| formula | space group | system | functional | result |
|---|---|---|---|---|
| AlCd2NaSSe3 | Cm | - | r²SCAN0 | theoretical VBM–CBM gap 3.48 eV |
| BeZn2CdTe4 | P-42m | on the lattice of BeMgZn2Te4 | DFT (r2SCAN) | avg. NN distance r_NN 2.564 Å; average of the 4 shortest interatomic distances from the Cd site 2.778 Å |
| L11 PtCu | R-3m | - | DFT (PBEsol) | formation energy per atom -0.15 eV/atom |
| MoP2V | P-3m1 | - | DFT (PBEsol) | lowest Γ-point phonon frequency excluding acoustic modes (imaginary reported as negative) 228.0 cm⁻¹; basal-plane ρ_e-ph at 300 K 25.19 micro-ohm cm; phonon-induced electrical resistivity in the c direction at 300 K 12.76 micro-ohm cm; electron-phonon interaction constant lambda 0.279; electronic mean free path at T = 300 K 7.663 nm |